DFT results

1. Ca₂B₂O₅ [P2₁/c]: r²SCAN mean Bader atomic volume of calcium 12.0 Å3, mean Bader atomic volume of boron 1.6 Å3, mean Bader atomic volume of oxygen 16.2 Å3
2. ScLa₁₄Ca [P4/mmm]: r²SCAN mean Bader atomic volume of calcium 19.9 Å3, mean Bader atomic volume of lanthanum 39.0 Å3, mean Bader atomic volume of scandium 34.7 Å3
3. Ti4FeSi [P4/mcc]: r²SCAN mean Bader atomic volume of titanium 13.3 Å3, mean Bader atomic volume of iron 18.9 Å3, mean Bader atomic volume of silicon 20.4 Å3
4. Sn₂InPt₃Y₃ [Amm2]: r²SCAN mean Bader atomic volume of yttrium 15.1 Å3, mean Bader atomic volume of platinum 27.4 Å3, mean Bader atomic volume of indium 21.3 Å3, mean Bader atomic volume of tin 22.8 Å3
5. BiPd₂Ca₂ [Immm]: r²SCAN mean Bader atomic volume of calcium 14.5 Å3, mean Bader atomic volume of palladium 26.9 Å3, mean Bader atomic volume of bismuth 34.7 Å3
6. LaGd2Mg3Pd2Au [Amm2]: r²SCAN mean Bader atomic volume of lanthanum 24.1 Å3, mean Bader atomic volume of gadolinium 20.5 Å3, mean Bader atomic volume of magnesium 8.6 Å3, mean Bader atomic volume of palladium 36.1 Å3, mean Bader atomic volume of gold 43.7 Å3
7. KTlTe [Pnma]: r²SCAN+rVV10 mean Bader atomic volume of potassium 21.9 Å3, mean Bader atomic volume of thallium 36.3 Å3, mean Bader atomic volume of tellurium 49.9 Å3
8. CaAl2SiO6 [C2]: r²SCAN mean Bader atomic volume of calcium 11.3 Å3, mean Bader atomic volume of aluminum 3.4 Å3, mean Bader atomic volume of silicon 2.7 Å3, mean Bader atomic volume of oxygen 14.1 Å3
9. HgNa₅S₃ [C2/c]: r²SCAN mean Bader atomic volume of sodium 10.1 Å3, mean Bader atomic volume of mercury 34.4 Å3, mean Bader atomic volume of sulfur 42.3 Å3
10. CuSr₂Li₇N₄ [Imm2]: r²SCAN mean Bader atomic volume of lithium 3.5 Å3, mean Bader atomic volume of strontium 20.2 Å3, mean Bader atomic volume of copper 21.6 Å3, mean Bader atomic volume of nitrogen 26.2 Å3
11. Y5RuAu2 [Pbam]: r²SCAN mean Bader atomic volume of yttrium 17.7 Å3, mean Bader atomic volume of ruthenium 37.9 Å3, mean Bader atomic volume of gold 37.2 Å3
12. (CS2)(S12) [R-3m]: r²SCAN+rVV10 mean Bader atomic volume of carbon 17.0 Å3, mean Bader atomic volume of sulfur 26.0 Å3
13. ZrZnBa₂Se₅ [Cmc2₁]: r²SCAN+rVV10 mean Bader atomic volume of barium 26.4 Å3, mean Bader atomic volume of zinc 14.7 Å3, mean Bader atomic volume of zirconium 13.9 Å3, mean Bader atomic volume of selenium 33.7 Å3
14. PdSb [P21/m]: r²SCAN mean Bader atomic volume of palladium 18.2 Å3, mean Bader atomic volume of antimony 21.5 Å3
15. PaBa₃Li₂O₆ [P3̄m1]: r²SCAN mean Bader atomic volume of lithium 3.8 Å3, mean Bader atomic volume of barium 32.4 Å3, mean Bader atomic volume of protactinium 14.8 Å3, mean Bader atomic volume of oxygen 17.8 Å3
16. InPd₄Se₈ [F4̄3m]: r²SCAN mean Bader atomic volume of palladium 16.1 Å3, mean Bader atomic volume of indium 22.8 Å3, mean Bader atomic volume of selenium 27.6 Å3
17. AgCuPt [P3m1]: r²SCAN mean Bader atomic volume of platinum 17.0 Å3, mean Bader atomic volume of copper 11.8 Å3, mean Bader atomic volume of silver 15.3 Å3
18. ReBa₂NaO₆ [Fm3̄m]: r²SCAN mean Bader atomic volume of sodium 7.0 Å3, mean Bader atomic volume of barium 22.8 Å3, mean Bader atomic volume of rhenium 8.3 Å3, mean Bader atomic volume of oxygen 13.6 Å3
19. TeSe2 [Cmmm]: r²SCAN+rVV10 mean Bader atomic volume of tellurium 35.2 Å3, mean Bader atomic volume of selenium 28.7 Å3
20. MnSr₂TlO₅ [P4/mmm]: r²SCAN+U mean Bader atomic volume of thallium 18.5 Å3, mean Bader atomic volume of strontium 15.5 Å3, mean Bader atomic volume of manganese 7.6 Å3, mean Bader atomic volume of oxygen 13.3 Å3
21. Zn2In2Ga3 [C2/m]: r²SCAN mean Bader atomic volume of zinc 16.7 Å3, mean Bader atomic volume of indium 22.9 Å3, mean Bader atomic volume of gallium 19.0 Å3
22. VCr₂Se₄ [C2/m]: r²SCAN mean Bader atomic volume of chromium 10.5 Å3, mean Bader atomic volume of vanadium 11.5 Å3, mean Bader atomic volume of selenium 26.2 Å3
23. AgMg₁₂Sc₃ [P4/mmm]: r²SCAN mean Bader atomic volume of scandium 18.9 Å3, mean Bader atomic volume of magnesium 20.6 Å3, mean Bader atomic volume of silver 50.3 Å3
24. ordered YPt₂Ge₁.₅Si₀.₅ [P4̄m2]: r²SCAN mean Bader atomic volume of yttrium 15.5 Å3, mean Bader atomic volume of platinum 23.2 Å3, mean Bader atomic volume of germanium 15.0 Å3, mean Bader atomic volume of silicon 12.3 Å3